Simulation summary

compound; case; theory; remark; result
Zn₂SiO₄ with an amorphous structure; reaction Zn-O + H2 → Zn-H + H-O of one molecule with one Zn-O bond, one typical reaction site, bond length 1.87 Å, first shell of the attacked Zn: 4 O, of the leaving O: 1 Si and 2 Zn at 111° and 127° to the bond; transition-state theory on r²SCAN+rVV10; "not checked against measurements; a learned potential made the glass; the search is unsure in glasses with a metal; reducing the cations instead may be far more favourable; no tunnelling or back reaction"; "log10 of the rate constant in s⁻¹ (once the molecule is beside the bond, 400 °C) -0.3; log10 of the rate per bond in s⁻¹ (in equilibrium with the gas at 1 bar, 400 °C) -5.8; log10 of the rate constant in s⁻¹ (once the molecule is beside the bond, 900 °C) 4.9; log10 of the rate per bond in s⁻¹ (in equilibrium with the gas at 1 bar, 900 °C) -0.6"
a-In-Ga-O (cation ratio In:Ga = 2:1); "O atom (of a hydroxyl; neighbours Ga at 2.04 Å (which has 6 O), In at 2.32 Å (5 O), In at 2.39 Å (6 O); H at 0.971 Å; 0.97 Å from the defect) at interstitial H (charge +1; as a hydroxyl; nearest metals Ga at 2.4 Å, In at 2.6 Å, Ga at 2.9 Å, In at 2.9 Å and In at 3.1 Å)"; r²SCAN; "not checked against measurements; a learned potential made the glass; without the cell's charged background, about 0.2 eV higher per unit of positive charge; with the core hole its sign may differ"; "initial-state O 1s binding-energy shift (relative to its element's mean in the defect-free film) 1.06 eV; initial-state O 1s binding-energy shift (relative to the same atom without the defect) 1.62 eV"